a vacuum-separated HfO2 (-111) slab containing 6 cation layers and constructed from the monoclinic structure (space group P21/c) (bare, doped with 1 Zr for Hf per 44 Å² cell, dopants in the outermost cation layer) was studied in r2SCAN+rVV10 (remark: this method missed its lab check), where its segregation energy from the film's middle (negative if favorable) equals -0.162 eV per Zr.